Q: What does r2SCAN, with independent particles give for tetragonal Be$_{3}$Ru (space group I4/mmm)?
A: The imaginary refractive index k of the film at 193 nm is 2.25, the n (film, λ = 193 nm) is 2.13 and the film thickness required to reach an optical density of 3 at 193 nm is 47 nm.